Formula & Functional & d$_{min}$(C–Ir), adsorbate C to surface Ir [angstrom] & d$_{min}$(O–Ir), adsorbate O to surface Ir [angstrom] & d$_{max}$(C-C) within the adsorbate [angstrom] & Maximum C–O bond distance in the adsorbate [angstrom] \\
\hline
Ir(100) with adsorbed CH$_3$C(O)$_2$CHC(CH$_2$)O & rev-vdW-DF2 & 2.10 & 2.00 & 1.55 & 1.48 \\